Computed values

## BaSrOsRhO6 in R3
PBEsol results
net magnetic moment: 0.3 μB/atom

## LaAuSi in P6_3/mmc, neutral interstitial La, 24-atom supercell
r2SCAN results
density of states within about 0.4 eV of the Fermi level: 0.447 states/eV per atom

## CdSnGe2O6 in C2/c, (001) surface, slab thickness = 7.9 Å
r2SCAN results
ionization energy: 5.5 eV

## thortveitite-type Sc2Si2O7, Er substitutional on Sc, 1 out of 8
PBEsol+SOC results
calculated widest gap near the Fermi level: 2.901 eV
calculated gap between filled and empty levels: 0.635 eV

## Hg2NBr in P63/mmc, Se substituting for Br (6-fold site), 1 in 8
r2SCAN results
lattice constant a: 6.683 Å
lattice constant c: 11.30 Å
mean distance from the doped site to its 6 nearest neighbours: 3.341 Å
change in volume per atom: 0.341 %

## Ni3AgAl4 in P4/mmm, (110) surface, slab thickness = 8.1 Å
PBEsol results
remark: doubtful
density of states within about 0.2 eV of the Fermi level: 0.504 states/eV per atom

## FeCo2Ni2 in I4mm, Au substituting for Co (next to 8 Co and 4 Fe), 1 in 18
r2SCAN results
lattice constant a: 2.491 Å
lattice constant c: 17.77 Å
mean distance from the doped site to its 12 nearest neighbours: 2.576 Å
change in volume per atom: 1.547 %

## ZrNbSi in Pnma, (010) surface, slab thickness = 3.6 Å
r2SCAN results
surface energy: 2.3 J/m2

## EuZn2Sn2 in P4/nmm, (100) surface, slab thickness = 4.5 Å
HSE06 results
remark: doubtful
density of states within about 0.2 eV of the Fermi level: 0.424 states/eV per atom
spin polarisation near the Fermi level: -8.94 %

## fluorite-type PtSn2, Ir substitutional on Pt, 1 out of 8
vdW-DF-C09 results
remark: doubtful
density of states within about 0.4 eV of the Fermi level: 0.323 states/eV per atom

## Hf3S5Te in R3
rev-vdW-DF2 results
volume: 24 Å³/atom

## ordered Rb2K4Sb0.5As0.5Bi in Imm2
vdW-DF2 results
remark: doubtful: it includes the strain energy of another functional's geometry
formation energy: -0.5 eV/atom

## K2MgCoH6 in P-3m1
SG4 results
density of states within about 0.2 eV of the Fermi level: 0.291 states/eV per atom

## 6R-TaS2
r2SCAN+rVV10 results
density of states within about 0.4 eV of the Fermi level: 0.502 states/eV per atom

## SrSn2Te3 in C2/m
PET-OMAD-S (machine-learned potential) results
formation energy: -0.7 eV/atom

## WGe2 in I4/mmm, (101) surface, 9.2 Å film
r2SCAN+SOC results
density of states within about 0.2 eV of the Fermi level: 0.382 states/eV per atom